DFT results

We ran r2SCAN+rVV10 on trigonal La2O2Se(0001)/trigonal La2O3(0001) and found that its work of separation is 1.88 J/m², its shortest distance across is 2.45 Å and its interface dipole is 0.121 eV.
When a stack of two BaSbSe2F monolayers is calculated with r2SCAN+rVV10, the work of separation is 0.335 J/m², the shear stiffness is 13.1 GPa/nm and the gap between the layers' outermost nuclei is 3.23 Å.
When cubic Mg2Si(110)/cubic CdTe(110) is calculated with r2SCAN+rVV10, the work of separation is 1.23 J/m², the shortest distance across is 2.60 Å and the interface dipole is -0.328 eV.
We ran r2SCAN+rVV10 on body-centered cubic Li(110)/full-Heusler Co2FeSi(110) and found that its work of separation is 2.10 J/m², its shortest distance across is 2.44 Å and its contact potential is -1.60 eV.
When body-centered cubic Ta(110)/tetragonal AlGaAs2(100) [zincblende (110)] is calculated with r2SCAN+rVV10 (remark: this method failed a lab check: work of separation), the work of separation is 2.73 J/m².
When orthorhombic Pd3Te2(010)/cubic BAs(110) is calculated with r2SCAN+rVV10 (remark: this method failed a lab check: work of separation), the work of separation is 1.40 J/m².
We ran r2SCAN+rVV10 on Fm-3m PaN(100) on Pm-3m HfRu(100) and found that its work of separation is 4.11 J/m², its shortest distance across is 2.22 Å and its contact potential is -1.37 eV.
When orthorhombic NiFe2O4(100) [spinel (110)]/tetragonal BaTiO3(110) is calculated with r2SCAN+rVV10, the work of separation is 2.66 J/m², the shortest distance across is 1.88 Å and the interface dipole is 0.933 eV.
When tetragonal WSi2(001)/orthorhombic SrSi6N8(100) is calculated with r2SCAN+rVV10 (remark: this method failed a lab check: work of separation), the work of separation is 2.37 J/m².
When orthorhombic YGe3(010)/B1 NdSb(100) is calculated with r2SCAN+rVV10, the work of separation is 1.31 J/m², the shortest distance across is 3.03 Å and the contact potential is -1.38 eV.
When wolframite-type InNbO4(110)/orthorhombic Cs2S3(010) is calculated with r2SCAN+rVV10, the work of separation is 0.721 J/m², the shortest distance across is 2.54 Å and the interface dipole is 1.38 eV.
We ran r2SCAN+rVV10 on hexagonal Zr(10-11)/hexagonal Hf(10-11), fit 2 and found that its work of separation is 4.14 J/m², its shortest distance across is 3.15 Å and its contact potential is -0.0393 eV.
When palmierite-type Ba3P2O8(0001)/hexagonal WSe2(0001) is calculated with r2SCAN+rVV10, the work of separation is 0.319 J/m², the shortest distance across is 3.61 Å and the interface dipole is -0.410 eV.
When P42/mnm GeO2(100) on Pm-3m BaZrO3(100), fit 2 is calculated with r2SCAN+rVV10, the work of separation is 0.636 J/m², the shortest distance across is 2.41 Å and the interface dipole is 0.0464 eV.
When face-centered cubic Au(110)/tetragonal AgInS2(110) is calculated with r2SCAN+rVV10 (remark: this method failed a lab check: work of separation), the work of separation is 1.20 J/m².
We ran r2SCAN+rVV10 on face-centered cubic Pt(111)/hexagonal Ti2GaC(0001) and found that its work of separation is 6.28 J/m², its shortest distance across is 2.46 Å and its contact potential is 0.957 eV.